DFT results

Task: estimate the PBEsol result for Ni5Al3 (Cmmm) (remark: without LO-TO splitting).
Answer: maximum zone-center phonon frequency (no LO-TO splitting) 405 cm⁻¹

Task: estimate the rVV10 result for HfV2S4Se2 (P-3m1) (remark: without LO-TO splitting).
Answer: maximum zone-center phonon frequency (no LO-TO splitting) 340 cm⁻¹